Computed values

Calculations on a (001)-oriented surface of orthorhombic calcium hafnate with r2SCAN+rVV10 yield an ionization potential (IP) of 6.17 eV.

Calculations on Co2Sn3Te3 [R-3] with a photodiode's simulation (drift-diffusion, with HSE06's gap and AMSET on r2SCAN's bands) yield a saturation photocurrent per unit area of 7081.3 A/cm².

With Boltzmann equation in r2SCAN+U, we obtain for columbite cobalt niobate (remark: without scattering by spins) a r2SCAN+U Boltzmann-transport phonon thermal conductivity anisotropy factor (highest/lowest direction) at T = 300 K of 1.43, a lowest directional κL at 300 K (r²SCAN+U) of 4.82 W/m-K and a Tr(κph)/3 at 300 K from the phonon Boltzmann equation at the r2SCAN+U level of 5.53 W/m-K.

With DFT-r2SCAN, we obtain for a (111)-oriented surface of Y4MgIr [F-43m] a surface energy σ of 1.03 J/m².

With a learned potential, quasi-harmonic to first order, on a structure that the potential relaxed and DFT didn't, we obtain for Hf4Al3 [P6/mmm] a coefficient of linear thermal expansion parallel to c at 300 K (machine learning force field) of 10.2 ×10⁻⁶ K⁻¹.

Calculations on Ho4PtCu3 [Pm] with DFT-r2SCAN (remark: 4f moments left out) yield a magnetization M of 0.00 μB/atom.

With r2SCAN0, we obtain for cadmium aluminate [R-3] (remark: without LO-TO splitting) a highest-frequency Γ mode without LO–TO splitting of 928 1/cm.

Calculations on Rb2Cd(CO3)2 [R-3m] with an optimally tuned hybrid (PBE-based, with a spin-orbit correction) yield a calculated difference between the minimum direct gap and the fundamental gap with the optimally tuned hybrid functional of 0.00 eV.

With DFT-r2SCAN, we obtain for NaNdBr4 [P-1] a shear modulus of 9 GPa and an elastic modulus (E) of 23 GPa.

With r2SCAN+rVV10, we obtain for NaTlS3 [Cmc2_1] a V/N of 24.2 Å³ per atom.

With DFT-r2SCAN, we obtain for AlGeP [P3m1] a crystallographic density Dx of 3.38 g/cm³, a formation energy with respect to competing phases of 63 meV/atom and an E_coh of 4.06 eV atom⁻¹.

Calculations on GdRhTe [F-43m] with DFT-r2SCAN yield a ΔEf of -1.21 eV atom⁻¹.